First-principles data

With BEEF-vdW, we obtain for the (001) orthorhombic Mo5 Nb1 W6 surface (space group Immm) (thickness t = 20.1 Å) a vacuum work function of 4.8 eV. Calculations on the (100) tetragonal Mg1 Zr1 surface (space group P4/nmm) (thickness t = 9.2 Å) with vdW-DF3-opt1 yield a vacuum work function of 3.6 eV. Calculations on the (111) cubic In2 N1 Y6 surface (space group Fm-3m) (thickness t = 22.1 Å) with vdW-DF2 yield a vacuum work function of 3.8 eV. Calculations on the (010) monoclinic Ge3 Mo2 Si1 surface (space group Cm) (thickness t = 6.5 Å) with DFT (LDA) yield a vacuum work function of 4.8 eV. With r²SCAN+D3(BJ), we obtain for the (001) orthorhombic N1 Sc2 Zn1 surface (space group Cmcm) (thickness t = 8.8 Å) a vacuum work function of 3.5 eV. With optB88-vdW, we obtain for the (100) tetragonal Ru3 W1 surface (space group I4/mmm) (thickness t = 9.5 Å) a vacuum work function of 4.9 eV. With v2-sregTM, we obtain for the (110) tetragonal Mo1 Ni1 Ti2 surface (space group P4/mmm) (thickness t = 8.7 Å) a vacuum work function of 4.4 eV. Calculations on the (100) tetragonal As3 B1 Ga2 surface (space group I-4m2) (thickness t = 9.4 Å) with DFT-PBEsol (remark: doubtful) yield a vacuum work function of 4.6 eV. With DFT-PBEsol, we obtain for the (010) monoclinic Cr1 N6 Ti5 surface (space group C2/m) (thickness t = 8.9 Å) (remark: not the ground state) a vacuum work function of 3.3 eV. Calculations on the (11-20) trigonal Cu2 Mg1 Sr1 Zn2 surface (space group P-3m1) (thickness t = 6.4 Å) with DFT-PBEsol yield a vacuum work function of 3.6 eV. With MVS, we obtain for the (010) surface of Sc6IrAg5 (space group Cmmm) (7.1 Å film) a vacuum work function of 3.7 eV. Calculations on the (100) tetragonal Al1 Ge2 Pd7 surface (space group I4/mmm) (thickness t = 6.0 Å) with HISS yield a vacuum work function of 4.8 eV.